- Ge2Te3 (R-3): r2SCAN+rVV10 net moment 0.0 μB per atom
- Pb₄NiS₄ (P4̄3m): DFT (r2SCAN) shear modulus 11 GPa, Young's modulus 31 GPa
- Tb₂Ni₆Al₉Sn (P6/mmm): DFT (r2SCAN) density 6.20 g/cm³, energy above competing phases 56 meV/atom, states at Fermi level 0.35 per eV per atom
- CuBe₁₈BSe₂₀ (I4̄2m): hybrid DFT (HSE06) energy of formation -0.9 eV per atom
- RhIrSe₃ (R32): r2SCAN+rVV10 net moment 0.0 μB per atom
- Pb₂S₃ (R3̄m): vdW-DF-cx energy of formation -0.2 eV per atom
- Sr₃Pt₃As₂ (R3̄m): hybrid DFT (HSE06) volume 23 Å³ per atom
- CoGa₄Al (I4/mcm): DFT (r2SCAN) share of the positive part of the expansion at 300 K that modes with a negative Grüneisen parameter cancel, by r2SCAN 0.00 %, mean linear thermal expansion at 300 K in the full quasi-harmonic approximation by r2SCAN 17.6 10⁻⁶/K, mismatch between 8 × 10⁻⁶/K and the mean linear thermal expansion from 300 to 1000 K by r2SCAN 8.6 10⁻⁶/K
- VS₃ (P2₁/m): Boltzmann equation in r2SCAN+rVV10 (remark: without scattering by spins) ratio of the best direction's lattice thermal conductivity to the worst's at 300 K by the Boltzmann equation in r2SCAN 10.54, lattice thermal conductivity in its worst direction at 300 K by the Boltzmann equation in r2SCAN 1.25 W/(m K), mean lattice thermal conductivity in r2SCAN with dispersion forces at 300 K 7.9 W/(m K)
- Fe₃ZnSn₂ (P6/mmm): DFT-PBEsol phonon-limited resistivity at 300 K along the best direction 30.95 μΩ cm, size of the mean spin polarisation of a current that phonons alone scatter 0.00 %, largest spin polarisation along any direction of a current that phonons alone scatter 0.00 %
- La₂CdPdO₆ (P2₁/c): hybrid DFT (HSE06) calculated band gap 3.0 eV
- LiYF₄ (I4₁/amd): DFT (r2SCAN) energy of formation -4.0 eV per atom
- Li2BeS2 (I-42d): hybrid DFT (HSE06) calculated band gap 4.6 eV
- MgGe₄Te₅ (R3̄m): hybrid DFT (HSE06) calculated band gap 0.5 eV
- Li5Ir4F (P63/mmc): r2SCAN+rVV10 net moment 0.0 μB per atom
- Ca4Ti2Ta3N9 (P2/m): a learned potential, on a structure that the potential relaxed and DFT didn't volume by a learned potential, on a structure that it relaxed and DFT didn't 11.55 Å³ per atom, formation energy by a learned potential, on a structure that it relaxed and DFT didn't -1.403 eV per atom, energy above rivals by a learned potential, on a structure that it relaxed and DFT didn't 25 meV per atom
- Ti2Ta6O11 (P-3m1): r2SCAN+U shear modulus 87 GPa, Young's modulus 229 GPa
- Mn₅Sn₇(111) (I4mm): DFT (r2SCAN) surface energy 0.7 J/m²
- ScGeO (P4/nmm), spin-orbit: if heavy: phonons alone in r2SCAN, at 300 K phonon-limited resistivity at 300 K in r2SCAN, with any correction for spin-orbit coupling 12.48 μΩ cm, mean free path of electrons at 300 K in r2SCAN, with any correction for spin-orbit coupling 11.4 nm
- SrTa₂O₆ (Amm2): DFT (r2SCAN) energy of formation -3.3 eV per atom
- CmVO₄ (I4₁/a): Boltzmann equation in r2SCAN+U (remark: without scattering by spins) ratio of the best direction's lattice thermal conductivity to the worst's at 300 K by the Boltzmann equation in r2SCAN+U 1.25, lattice thermal conductivity in its worst direction at 300 K by the Boltzmann equation in r2SCAN+U 5.04 W/(m K), mean lattice thermal conductivity in r2SCAN+U at 300 K 5.89 W/(m K)
- spinel CdAl2O4 (Fd-3m), wavelength: 213, thickness: 1000, diameter: 30, bias: 2, gap: HSE06, bands: semilocal: AMSET (on r2SCAN's bands) mobility of electrons in the photodiode 242.2 cm²/(V s), mobility of holes in the photodiode 27.3 cm²/(V s)
- CoRuPS (Pmn2₁): r2SCAN, with independent particles film's extinction coefficient k at 193 nm 2.17, film's refractive index n at 193 nm 2.03
- Pd₃CuZn₅ (I4mm): r2SCAN, for the best-conducting or the mean polarisation (remark: above a zero of ε1 at 3.88 eV that is too damped to count) energy of the lowest plasmon for the best-conducting or the mean polarisation 12.01 eV
- VFe₅AlSi₃ (R3m): DFT (r2SCAN) energy of formation -0.3 eV per atom
- Lu₂PSe (I4₁/amd): r2SCAN+rVV10 shear modulus 66 GPa, Young's modulus 160 GPa
- AlIr₂O₆ (Pnnm): DFT (r2SCAN) (remark: the magnetic order is undecided) net moment 0.0 μB per atom
- BaZnF4 (Cmc21): hybrid DFT (HSE06) calculated least direct gap 7.14 eV
- α-SrGeO₃(111̄): DFT (r2SCAN) surface energy 0.8 J/m²
- Ba2TiNbO6 (Fm-3m), (211) surface: DFT (r2SCAN) work function 2.8 eV
- Ba₂Se₇O₁₆ (P1): DFT (r2SCAN) calculated band gap 3.6 eV
- Gd₅Y₃O₁₂(111) (I2₁2₁2₁): DFT (r2SCAN) surface energy 1.0 J/m²